Simulation summary

| Formula | Symmetry | Functional | Centre of the most intense infrared absorption band [cm^-1] | Intensity of the strongest infrared line [km/mol] | sum of IR intensities [km/mol] | Highest longitudinal-optic (LO) polar mode frequency [cm^-1] |
|---|---|---|---|---|---|---|
| SrVHO2 | P4/mmm | r2SCAN and HSE06 | 1426 | 4086 | 8915 | 1676 |
| LiSr3SbO6 | R-3c | r2SCAN | 597 | 1196 | 6790 | 678 |
| Mn5Ba6O16 | Cmce, #64 | r2SCAN+U and HSE06 | 385 | 2927 | 22883 | 752 |
| IrSb3 | Im-3 | r2SCAN | 181 | 197 | 847 | 212 |
| ScMg2BiO6 | R3, #146 | r2SCAN | 450 | 1668 | 8168 | 684 |
| NaMnFe2P3O12 | C2/c, #15 | r2SCAN+U and HSE06 | 925 | 2771 | 17140 | 1182 |
| VTaAg6Se8 | P-4m2, #115 | r2SCAN+rVV10 and r2SCAN | 249 | 150 | 492 | 314 |
| Au5Cs7O2 | Immm, #71 | r2SCAN | 504 | 1148 | 2353 | 531 |
| V3Ba2O9 | P21, #4 | PBEsol+U | 691 | 1356 | 11502 | 953 |
| SnCoCaO4 | Imma, #74 | r2SCAN+U and HSE06 | 373 | 1233 | 4084 | 673 |
| Lu2O4 | C2/m, #12 | r2SCAN | 302 | 874 | 3018 | 583 |
| ZnCrTiS4 | Imma | r2SCAN+U and HSE06 | 293 | 557 | 2619 | 409 |